r²SCAN run on L12 PtPd3, biaxial ε_∥ = -2%, (001) plane (remark: without LO-TO splitting) finished: highest zone-center phonon frequency = 225 cm-1
PBEsol+SOC run on Pd2PtCu in P4/mmm, using the Pd2PtAu cell parameters (remark: without LO-TO splitting) finished: highest zone-center phonon frequency = 179 cm-1
rev-vdW-DF2 run on NbS in P-6m2, biaxial ε_∥ = -1%, (10-10) plane (remark: without LO-TO splitting) finished: highest zone-center phonon frequency = 373 cm-1
HSE run on ordered Cs2Si0.5Ge0.5S3 in Cm, 4 GPa (remark: without LO-TO splitting) finished: highest zone-center phonon frequency = 610 cm-1
HSE run on Mn2AlGe in I4mm (remark: without LO-TO splitting) finished: highest zone-center phonon frequency = 478 cm-1
r²SCAN run on In3Ga3NAs5 in Pmm2 (remark: without LO-TO splitting) finished: highest zone-center phonon frequency = 507 cm-1
PET-OMAD-S (machine-learned potential) run on HfZr2SnC4 in P3m1 (remark: without LO-TO splitting) finished: highest zone-center phonon frequency = 649 cm-1
r²SCAN+rVV10 run on HgBr2 in P3m1 (remark: without LO-TO splitting) finished: highest zone-center phonon frequency = 151 cm-1